Simulation summary

| crystal | system | method | remark | result |
|---|---|---|---|---|
| α-cristobalite SiO2(101) with 4.9 single silanols per nm² | band of the O-C stretch of CH3 bonded to O (mixed with the Si-O stretch of O bonded to C and Si; 3 modes per cell) at the reacting site after the step O-H* + Si(nPr)(OMe)3 → O-Si(OMe)3* + C3H8, 1.6 nm² cell | rev-vdW-DF2 | such values missed their lab check in r2SCAN+rVV10; the product may have lower forms | intensity-weighted band centre (harmonic) 1063 cm^-1 |
| NH₂/NH-terminated β-Si₃N₄(0001) (6.0 NH₂ nm⁻², 6.0 NH nm⁻²) | band of the symmetric N-H stretch of weakly hydrogen-bonded NH2 bonded to Hf and Si (one mode per cell) at the reacting site before the step N-HfCl3* + N2H4 → N-HfCl2(NHNH2)* + HCl (earlier: HfCl4 binds at N-H and loses Cl as HCl), 1.5 nm² surface cell | r2SCAN+rVV10 | such values missed their lab check in r2SCAN+rVV10 | harmonic frequency ω 3458 cm^-1; harmonic band position after H → D exchange 2501 cm^-1 |